Computed values

cristobalite-type BPO4 / derived from r2SCAN and from AFQMC on cohesion (with the RPA's size correction) / E_coh/V (AFQMC): 0.565 eV/Å³
BN in F-43m / derived from r2SCAN and from AFQMC on cohesion (with the RPA's size correction) / E_coh/V (AFQMC): 1.154 eV/Å³
TlAlO2 in #227 / derived from r2SCAN and from AFQMC on cohesion (with the RPA's size correction) / E_coh/V (AFQMC): 0.322 eV/Å³
rosiaite-type CaSb2O6 / derived from r2SCAN and from AFQMC on cohesion (with the RPA's size correction) / E_coh/V (AFQMC): 0.351 eV/Å³
calcite-type MgCO3 / derived from r2SCAN and from AFQMC on cohesion (with the RPA's size correction) / E_coh/V (AFQMC): 0.616 eV/Å³
LiBO2 in I-42d / derived from r2SCAN and from AFQMC on cohesion (with the RPA's size correction) / E_coh/V (AFQMC): 0.830 eV/Å³
MgBe2O3 in #36 / derived from r2SCAN and from AFQMC on cohesion (with the RPA's size correction) / E_coh/V (AFQMC): 0.711 eV/Å³
NaLiZnO2 in #156 / derived from r2SCAN and from AFQMC on cohesion (with the RPA's size correction) / E_coh/V (AFQMC): 0.347 eV/Å³
SrCu2GeS4 in #121 / derived from r2SCAN and from AFQMC on cohesion (with the RPA's size correction) / E_coh/V (AFQMC): 0.199 eV/Å³
AlAsO4 in #82 / derived from r2SCAN and from AFQMC on cohesion (with the RPA's size correction) / E_coh/V (AFQMC): 0.318 eV/Å³
MgO / derived from r2SCAN and from AFQMC on cohesion (with the RPA's size correction) / E_coh/V (AFQMC): 0.558 eV/Å³
CaCN2 in #166 / derived from r2SCAN and from AFQMC on cohesion (with the RPA's size correction) / E_coh/V (AFQMC): 0.395 eV/Å³